Calculated properties

- rhombohedral Al1 C2 Nb1(11-20) slab (R-3m), thickness t = 9.3 Å: mBEEF work function Φ 4.40 eV
- hexagonal Al1 Pt5(10-10) slab (P-62m), thickness t = 16.6 Å: r2SCAN+SOC work function Φ 5.28 eV
- tetragonal Pd1 Ta1(101) slab (P4/mmm), thickness t = 11.5 Å: mBEEF work function Φ 4.74 eV
- hexagonal Bi2 In6 Ni1(10-10) slab (P-62m), thickness t = 13.8 Å: DFT (LDA) work function Φ 4.26 eV